DFT results

Calculations on Cs2NaWCl6 [Fm-3m] with r2SCAN+U+rVV10 yield an avg. Bader vol. (Cs) of 36.2 Å3, an avg. Bader vol. (Na) of 8.7 Å3, an avg. Bader vol. (W) of 14.7 Å3 and an avg. Bader vol. (Cl) of 30.4 Å3. Calculations on Sr2In3Ge [Pmm2] with r2SCAN yield an avg. Bader vol. (Sr) of 22.2 Å3, an avg. Bader vol. (In) of 35.0 Å3 and an avg. Bader vol. (Ge) of 34.3 Å3. With r2SCAN, we obtain for Hf4ZnC2Bi [P-6m2] an avg. Bader vol. (Hf) of 14.1 Å3, an avg. Bader vol. (Zn) of 23.8 Å3, an avg. Bader vol. (C) of 14.4 Å3 and an avg. Bader vol. (Bi) of 28.5 Å3. Calculations on MnNi5Ge [P4/mmm] with r2SCAN yield an avg. Bader vol. (Mn) of 10.2 Å3, an avg. Bader vol. (Ni) of 12.0 Å3 and an avg. Bader vol. (Ge) of 13.9 Å3. With r2SCAN, we obtain for Rh7Pt2 [P-31m] an avg. Bader vol. (Rh) of 13.7 Å3 and an avg. Bader vol. (Pt) of 15.5 Å3. Calculations on TiPd6Au2 [Fmmm] with r2SCAN yield an avg. Bader vol. (Ti) of 9.4 Å3, an avg. Bader vol. (Pd) of 15.7 Å3 and an avg. Bader vol. (Au) of 17.5 Å3. Calculations on RaYAgTe3 [Cmcm] with r2SCAN+rVV10 yield an avg. Bader vol. (Ag) of 22.2 Å3, an avg. Bader vol. (Ra) of 32.2 Å3, an avg. Bader vol. (Y) of 16.5 Å3 and an avg. Bader vol. (Te) of 42.5 Å3. With r2SCAN, we obtain for ScZnInGa [Pmmm] an avg. Bader vol. (Sc) of 11.8 Å3, an avg. Bader vol. (Zn) of 18.1 Å3, an avg. Bader vol. (In) of 22.6 Å3 and an avg. Bader vol. (Ga) of 21.0 Å3.